Computed values

Task: estimate the DFT (r2SCAN) result for RuAl (CsCl prototype), Σ3 (111)[1-10] symmetric tilt grain boundary, Al on Ru site (antisite atoms at a planar density of 1 per 0.62 nm²) (remark: not checked against measurements).
Answer: ΔE_seg for the lowest-energy segregation site, bulk RuAl substitutional reference (negative = attractive) -0.40 eV